L10 CoPt (P4/mmm), Bi substituting for Co, 1 in 16 by MACE-MPA-0 (machine-learned potential) => ΔE_sub 1.35 eV
SnIr4Sr2Sb3 (No. 21), cadmium atom occupying an antimony lattice site (5-fold site), sublattice concentration 1/9 by HSE06 hybrid DFT (remark: doubtful: it includes the strain energy of another functional's geometry) => ΔE_sub 1.68 eV
Hf5Te4 (No. 87), sulfur atom occupying a tellurium lattice site, sublattice concentration 1/12 by MS-PBEl (remark: doubtful: it includes the strain energy of another functional's geometry) => ΔE_sub -0.67 eV
GST124 (No. 160), copper atom occupying a germanium lattice site, sublattice concentration 1/4 by HSE06 hybrid DFT (remark: doubtful: it includes the strain energy of another functional's geometry) => ΔE_sub 0.27 eV
LiK2BO3 (No. 1), phosphorus atom occupying an oxygen lattice site (site 3 of 3), sublattice concentration 1/18 by r2SCAN+rVV10 (remark: doubtful: it includes the strain energy of another functional's geometry) => ΔE_sub 6.08 eV
ZnBa2O2Cl2 (No. 12), antimony atom occupying a zinc lattice site, sublattice concentration 1/6 by DFT (PBEsol) => ΔE_sub 2.42 eV
Cu3Au-type InPt3, tungsten atom occupying an indium lattice site, sublattice concentration 1/8 by HSE06 hybrid DFT => ΔE_sub -0.13 eV
chalcopyrite zinc silicon arsenide, manganese atom occupying a zinc lattice site, sublattice concentration 1/10 by DFT (PBEsol) => ΔE_sub 1.10 eV
zinc silicate (No. 122), beryllium atom occupying a silicon lattice site, sublattice concentration 1/6 by r2SCAN meta-GGA => ΔE_sub 5.96 eV
Ta3GeN (No. 63), arsenic atom occupying a germanium lattice site, sublattice concentration 1/6 by TM (remark: doubtful: it includes the strain energy of another functional's geometry) => ΔE_sub 0.20 eV
In4P2AsSb (No. 25), oxygen atom occupying a phosphorus lattice site (site 3 of 3), sublattice concentration 1/8 by DFT (PBEsol) (remark: doubtful) => ΔE_sub -1.08 eV
Cu7GaSi2 (I4/mmm), Li substituting for Ga, 1 in 5 by HSE06 hybrid DFT => ΔE_sub 0.10 eV
Cr3Si-type SnMo3, aluminum atom occupying a molybdenum lattice site, sublattice concentration 1/24 by rev-vdW-DF2 (remark: doubtful: it includes the strain energy of another functional's geometry) => ΔE_sub 0.38 eV
Ba2BiSbO6 (C2/m), Zn substituting for Bi, 1 in 4 by HSE06 hybrid DFT (remark: doubtful: it includes the strain energy of another functional's geometry) => ΔE_sub 0.42 eV
Sn3Ge13 (No. 8), thallium atom occupying a tin lattice site (site 3 of 3), sublattice concentration 1/6 by DFT (PBEsol) => ΔE_sub 0.93 eV
strontium orthostannate (No. 138), barium atom occupying a strontium lattice site, sublattice concentration 1/8 by r2SCAN meta-GGA => ΔE_sub 0.28 eV
Cu2Pd3W (No. 123), vanadium atom occupying a tungsten lattice site, sublattice concentration 1/4 by HSE06 hybrid DFT (remark: doubtful: it includes the strain energy of another functional's geometry) => ΔE_sub -0.62 eV
chalcopyrite copper gallium telluride (No. 122), indium atom occupying a copper lattice site, sublattice concentration 1/8 by r2SCAN+SOC (remark: doubtful: it includes the strain energy of another functional's geometry) => ΔE_sub 1.59 eV
pilsenite (Bi4Te3) (R-3m), Mg substituting for Bi (3-fold site), 1 in 16 by r2SCAN+D3(BJ) => ΔE_sub 0.56 eV
LaYO3 (P-6m2), As substituting for O, 1 in 18 by HSE06 hybrid DFT => ΔE_sub 6.93 eV
Al4Ni3Pt (No. 139), cadmium atom occupying an aluminum lattice site, sublattice concentration 1/16 by vdW-DF2 (remark: doubtful: it includes the strain energy of another functional's geometry) => ΔE_sub 1.89 eV
scrutinyite (lead dioxide), fluorine atom occupying an oxygen lattice site, sublattice concentration 1/16 by DFT (PBEsol) => ΔE_sub -2.01 eV
AsS2 (No. 4), vanadium atom occupying an arsenic lattice site (site 3 of 4), sublattice concentration 1/8 by r2SCAN+rVV10 => ΔE_sub -1.44 eV
Ta2Sr3O7 (No. 139), bismuth atom occupying a tantalum lattice site, sublattice concentration 1/4 by HSE06 hybrid DFT => ΔE_sub 4.26 eV
Al2Ag3Au8 (No. 65), tin atom occupying an aluminum lattice site, sublattice concentration 1/4 by DFT (PBEsol) => ΔE_sub 1.18 eV
B20 nickel monosilicide (No. 198), iridium atom occupying a silicon lattice site, sublattice concentration 1/16 by r2SCAN+SOC => ΔE_sub -1.49 eV
Nb2Hf2S5Te3 (No. 6), arsenic atom occupying a tellurium lattice site (site 3 of 3), sublattice concentration 1/6 by rev-vdW-DF2 => ΔE_sub 0.38 eV
Zn9Zr2Y (No. 12), scandium atom occupying a zirconium lattice site, sublattice concentration 1/6 by HSE06 hybrid DFT => ΔE_sub -0.09 eV
MnNb3Se6 (No. 182), titanium atom occupying a niobium lattice site (site 2 of 2), sublattice concentration 1/12 by r2SCAN meta-GGA => ΔE_sub -0.33 eV
Sn3Ge6Si (No. 8), carbon atom occupying a germanium lattice site (site 2 of 6), sublattice concentration 1/18 by MACE-MPA-0 (machine-learned potential) => ΔE_sub 2.17 eV
Hf3ZrTiN5 (R3m), S substituting for N (site 2 of 5), 1 in 20 by DFT (PBEsol) => ΔE_sub 2.99 eV
AlSc2N (No. 194), zinc atom occupying an aluminum lattice site, sublattice concentration 1/8 by HSE06 hybrid DFT => ΔE_sub 0.58 eV